Calculated properties

Q: What does DFT-r2SCAN give for RuPtAl2 [P4/mmm]?
A: The density is 10.68 g/cm³, the mean distance to the nearest neighbour is 2.606 Å, the lattice constant a is 4.178 Å, the lattice constant c is 3.117 Å and the mean distance from the Ru site to its 12 nearest neighbours is 2.722 Å.

Q: What does PET-OMAD-S (machine-learned potential) give for Sn$_{5}$Si$_{7}$ [Cm] (at 1.5 GPa) (remark: without LO-TO splitting)?
A: The highest zone-center phonon is 477 cm-1.

Task: estimate the DFT-PBEsol result for Ca$_{2}$HgF$_{6}$ [Immm] (remark: doubtful).
Answer: hole mass (harmonic mean over directions) 3.126 m_e

Task: estimate the SevenNet-0 (machine-learned potential) result for MgP2O6 [P-31m].
Answer: elastic constant C44 70.48 GPa, Poisson's ratio (Hill average) 0.022, longitudinal speed of sound in a polycrystal 7.094 km/s, transverse speed of sound in a polycrystal 4.958 km/s and elastic Debye temperature 782.4 K

Task: estimate the r2SCAN+SOC result for Nb2Pt [I4/mcm] (-1.6% biaxial strain in the (001) plane).
Answer: calculated band gap 0.00 eV
In experiments on unstrained Nb2Pt (P42/mnm), the band gap is 0 eV (a metal, no gap).

Task: estimate the DFT-PBEsol result for Ta$_{2}$RhCo [P4/mmm].
Answer: resistivity times mean free path, ρλ (in the basal plane) 6.444 10⁻¹⁶ Ω m², resistivity times mean free path, ρλ (along c) 8.262 10⁻¹⁶ Ω m², Poisson's ratio (Hill average) 0.356, longitudinal speed of sound in a polycrystal 4.905 km/s, transverse speed of sound in a polycrystal 2.322 km/s and elastic Debye temperature 318.8 K

Q: What does DFT-HSE06 give for Be$_{3}$CdTe$_{4}$ [P-43m] (on the lattice of Be3ZnTe4)?
A: The calculated smallest direct gap is 2.529 eV.

Q: What does DFT-HSE06 give for Heusler HfPd$_{2}$Sn [Fm-3m] (remark: without LO-TO splitting)?
A: The highest zone-center phonon is 145 cm-1.

Task: estimate the DFT-PBEsol result for Rb$_{2}$TaNbO$_{6}$ [R3m] (on the lattice of K2TaNbO6).
Answer: mean distance to the nearest neighbour 2.114 Å and mean distance from the Rb site to its 12 nearest neighbours 2.824 Å

Q: What does DFT-PBEsol give for Cs$_{2}$TeI$_{4}$ [I4/mmm]?
A: The static dielectric constant is 7.2.

Task: estimate the HISS result for K$_{2}$AgRhH$_{6}$ [P-3m1].
Answer: electron effective mass 0.60 m_e

Task: estimate the DFT-HSE06 result for TaWCN [Pmn2$_{1}$].
Answer: calculated band gap 0.00 eV